When Ca3La2Ge5 (space group Cmcm) is calculated with DFT-r2SCAN, the atomization energy per atom is 4.17 eV/atom and the DOS(EF) is 0.37 per eV per atom. When TiInB (space group P-6m2) is calculated with DFT-r2SCAN, the atomization energy per atom is 5.04 eV/atom and the DOS(EF) is 0.349 per eV per atom. We ran DFT-r2SCAN on TaMo5N9 (space group Cm) and found that its atomization energy per atom is 5.93 eV/atom and its DOS(EF) is 0.16 per eV per atom. We ran DFT-r2SCAN on NaY2S3 (space group P63/mmc) and found that its atomization energy per atom is 5.15 eV/atom and its DOS(EF) is 0.396 per eV per atom.